Computed values

## SnPbSi2O8 (C2/m)
PBEsol results
remark: without LO-TO splitting
highest phonon wavenumber at q = 0 (without LO–TO splitting): 795 1/cm

## Ag2InGaTe4 (I-42m)
PBEsol results
remark: without LO-TO splitting
highest phonon wavenumber at q = 0 (without LO–TO splitting): 206 1/cm